{"compound": "GaAlPAs", "space_group": "P3m1", "system": "+3% biaxial strain parallel to (0001)", "method": "DD-PBE0", "calculated energy band gap [eV]": 1.2}
{"compound": "HfNbSeTe3", "space_group": "Pm", "method": "r2SCAN+rVV10", "electronic density of states near the Fermi level (within about 0.2 eV) [states/eV per atom]": 0.503, "arithmetic mean of the Voigt and Reuss shear moduli [GPa]": 23.14, "isotropic Young's modulus in the Voigt–Reuss–Hill (VRH) scheme [GPa]": 55.88, "Poisson's ratio from the Hill-averaged bulk and shear moduli": 0.208}
{"compound": "HfCu4Zn", "space_group": "F-43m", "method": "GGA-PBEsol", "electronic density of states near the Fermi level (within about 0.2 eV) [states/eV per atom]": 0.195}
{"compound": "Ba3Sc4O9", "space_group": "R-3", "system": "-3% biaxial (0001) strain at constant perpendicular cell length", "method": "GGA-PBEsol", "strain energy [meV/atom]": 28.56, "mean in-plane normal stress in the tension-positive convention [GPa]": -11.16}